First-principles data

r²SCAN+rVV10//rev-vdW-DF2 run on Rh(100)-adsorbed SiC(CH3)(CHC(CH3)(O))(O) (remark: the same calculation in rev-vdW-DF2 missed its lab check) finished: formation energy (against CH4(g), H2O(g), SiH4(g) and H2(g)) = 3.08 eV
rev-vdW-DF2 run on SiH2Cl adsorbed on Ru/Si-terminated CsCl-type RuSi(110) precovered with 16.5 Ru per nm², 0.97 nm² cell (remark: this method missed its lab check on clean surfaces; the program warned about an electronic state; an adsorbed state may be short-lived) finished: formation energy (against SiH4(g), HCl(g) and H2(g)) = -2.61 eV, change in adsorption energy from the clean surface (positive if weaker) = -0.38 eV
hybrid DFT (HSE06) run on interstitial H near the interface of SiO2 on relaxed Si0.75Ge0.25(001), 5.8 Å into the amorphous SiO2 from interface 2, bonded to 1 O at charge +1, bonded to 1 Si at charge -1, Fermi level at the VBM of Si0.75Ge0.25, against H2 molecules (remark: one site in one model; not checked against measurements) finished: formation energy (charge 0) = 2.41 eV
rev-vdW-DF2 run on CH2CCHC adsorbed on C-precovered Ir(111) with 3.9 C atoms per nm², 1.03 nm² cell (remark: this method missed its lab check on clean surfaces; the search may have missed a lower arrangement of the layer) finished: formation energy (against CH4(g) and H2(g)) = 4.41 eV, change in adsorption energy from the clean surface (positive if weaker) = 0.85 eV
optB88-vdW//rev-vdW-DF2 run on Al(CH3)F adsorbed on the Pt(111) surface (remark: the same calculation in rev-vdW-DF2 missed its lab check; a bond is so stretched that an adsorbate may be little more than its pieces; some starts fell apart, so it may be short-lived) finished: formation energy (against Al(s), CH4(g), HF(g) and H2(g)) = -3.30 eV
DFT (r2SCAN) run on nitrogen substituting for oxygen in amorphous gallium zinc oxide with Ga:Zn = 5:1, at an O site originally bonded to Ga at 1.84 Å, Ga at 1.88 Å, Ga at 1.90 Å, Fermi level at the conduction band minimum, against ½N2 and ½O2 (remark: a learned potential made the glass; not checked against measurements, and a related check on crystals missed; one site in one model) finished: formation energy (charge +1) = 6.21 eV, formation energy (charge -1) = 3.32 eV
rev-vdW-DF2 run on CH3N(C)CH2C(CH3)O adsorbed on Ni(111) (remark: this method missed its lab check) finished: formation energy (against CH4(g), NH3(g), H2O(g) and H2(g)) = 4.76 eV
optB88-vdW//rev-vdW-DF2 run on MeCp adsorbed on Al-terminated D023-ZrAl3(110) (remark: the same calculation in rev-vdW-DF2 missed its lab check) finished: formation energy (against CH4(g) and H2(g)) = 5.22 eV
hybrid DFT (HSE06) run on near-interfacial O_i defect in the SiO2-on-4H-SiC(11-20) structure, 1.0 Å into the amorphous SiO2 from interface 2, bonded to 2 Si at charge +2, bonded to 2 Si at charge -2, Fermi level at the VBM of 4H-SiC, against O2 molecules (remark: one site in one model; its rebonding leaves an atom further out short of a bond; not checked against measurements) finished: formation energy (charge -1) = 2.36 eV, formation energy (charge -2) = 4.18 eV
rev-vdW-DF2 run on CH2OH adsorbed on Ru(0001) with a precoverage of 9.8 CO nm⁻², 1.02 nm² cell (remark: this method missed its lab check on clean surfaces) finished: formation energy (against CH4(g), H2O(g) and H2(g)) = 0.80 eV, change in adsorption energy from the clean surface (positive if weaker) = 0.02 eV
rev-vdW-DF2 run on HCO adsorbate on Mo5Si3(110), Si-terminated (remark: this method missed its lab check) finished: formation energy (against CH4(g), H2O(g) and H2(g)) = 1.22 eV
RPBE//rev-vdW-DF2 run on atomic H adsorbed on Co/Si-terminated CoSi(100) precovered with 0.6 iPr-dad per nm², 1.56 nm² cell, iPr-dad: 1,4-diisopropyl-1,4-diazabutadiene (remark: the same calculation in rev-vdW-DF2 missed its lab check on clean surfaces) finished: formation energy (against H2(g)) = -0.14 eV
DFT (r2SCAN) run on interstitial H in the near-interface region of the Al2O3/In0.5Ga0.5As(110) system, 8.0 Å into the In0.5Ga0.5As from interface 2, the lower (110) face of In0.5Ga0.5As against Al2O3, bonded to 1 As at charge +1, bonded to 1 Ga at charge -1, Fermi level at the VBM of In0.5Ga0.5As, against H2 molecules (remark: one site in one model; not checked against measurements) finished: formation energy (charge +1) = 0.85 eV, formation energy (charge 0) = 1.64 eV, formation energy (charge -1) = 1.83 eV
HSE06 (relaxed in HSE06) run on hydrogen interstitial defect in amorphous In-Mg-Zn oxide of metal composition In:Mg:Zn = 3:1:2, mean over sites, Fermi level at the conduction band minimum, against ½H2 (remark: a learned potential made the glass; not checked against measurements; some of its traps are shallow in r2SCAN, and may ionise in a larger cell) finished: formation energy (charge -1) = 0.55 eV
RPBE//rev-vdW-DF2 run on HfH(cyclo[CCHCHCHCH])(NH)Cl adsorbed on Hf/N-terminated HfN(100) (remark: the same calculation in rev-vdW-DF2 missed its lab check) finished: formation energy (against Hf(s), CH4(g), HCl(g), NH3(g) and H2(g)) = 2.11 eV
rev-vdW-DF2 run on CH3O adsorbed on Mo(110) with a precoverage of 3.6 PF3 nm⁻², 1.12 nm² cell (remark: this method missed its lab check on clean surfaces) finished: formation energy (against CH4(g), H2O(g) and H2(g)) = -0.72 eV, change in adsorption energy from the clean surface (positive if weaker) = -0.19 eV
HISS run on Ga-site vacancy close to the Al2SiO5/GaN(0001) interface, 4.1 Å into the GaN from interface 2, the N face, (000-1), of GaN against Al2SiO5, at a site bonded to 4 N, Fermi level at the VBM of GaN, against α-Ga (remark: one site in one model; the defect moves or rebonds away from this site; not converged with the cell's size; a hybrid's energy for a metal is a doubtful reference; not checked against measurements) finished: formation energy (charge +3) = 4.04 eV, formation energy (charge +2) = 5.28 eV
optB88-vdW//rev-vdW-DF2 run on Co(CO)2 adsorbed on Si-terminated CoSi2(111) precovered with 2.7 Co per nm², 1.12 nm² cell (remark: the same calculation in rev-vdW-DF2 missed its lab check on clean surfaces; the program warned about an electronic state) finished: formation energy (against Co(s), CH4(g), H2O(g) and H2(g)) = 2.12 eV, change in adsorption energy from the clean surface (positive if weaker) = 0.06 eV
DD-PBE0 run on an O vacancy holding one H in amorphous Al-Sn-Zn oxide (Al:Sn:Zn = 1:2:4), mean over sites, Fermi level at the conduction band minimum, against ½O2 and ½H2 (remark: a learned potential made the glass; not checked against measurements; some of its traps are shallow in r2SCAN, and may ionise in a larger cell; at some sites another trap is over 1 eV lower) finished: formation energy (charge -1) = 3.41 eV
hybrid DFT (HSE06) run on oxygen interstitial near the heterointerface of an amorphous Al2O3 film on amorphous In3GaZn2O8, 6.2 Å into the amorphous In3GaZn2O8 from interface 2, bonded to 1 In + 2 O at charge +2, bonded to 2 In + 1 Zn at charge -2, Fermi level at the VBM of amorphous In3GaZn2O8, against O2 molecules (remark: one site in one model; the defect moves or rebonds away from this site; its depth differs with its charge; not checked against measurements) finished: formation energy (charge -1) = 2.61 eV
HISS run on interstitial H in the HfO2/Si(001) interface region, 0.5 Å into the Si from interface 2, the lower (001) face of Si against HfO2, bonded to 1 O at charge +1, bonded to 2 Hf at charge -1, Fermi level at the VBM of Si, against H2 molecules (remark: one site in one model; not checked against measurements) finished: formation energy (charge 0) = 1.73 eV
hybrid DFT (HSE06) run on molecule of O2 occupying an interstice of a low-density amorphous InGaZnO4 network (mass density 4.75 g/cm³), mean over sites beside voids, Fermi level at the conduction band minimum, against O2 gas (remark: a learned potential made the glass; not checked against measurements, and a related check on crystals missed; without dispersion) finished: formation energy (charge 0) = -0.02 eV, formation energy (charge -1) = -0.51 eV, formation energy (charge -2) = -0.49 eV
rev-vdW-DF2 run on COH on θ-CuAl2(101), Al/Cu termination (remark: this method missed its lab check) finished: formation energy (against CH4(g), H2O(g) and H2(g)) = 2.52 eV
HISS run on V_Si near the Si4O5N2/Si(001) interface, 3.3 Å into the Si from interface 2, at a site bonded to 4 Si, Fermi level at the VBM of Si, against Si (remark: one site in one model; includes a wider rearrangement of the stack; the carrier is trapped on other atoms nearby; its rebonding leaves an atom further out short of a bond; not converged with the cell's size; a broken-symmetry spin state; not checked against measurements) finished: formation energy (charge 0) = 3.15 eV